First-principles data

* elementary step cyclo[CH2CH2CH2CH2CH2CH2CH2CH]* → cyclo[CH2CH2CH2CH2CH2CH2CHCH]* + H* on the Al/Cu-terminated θ-CuAl2(101) surface: r²SCAN+rVV10//rev-vdW-DF2 (remark: not checked against measurements) reaction energy (each species adsorbed separately) 0.48 eV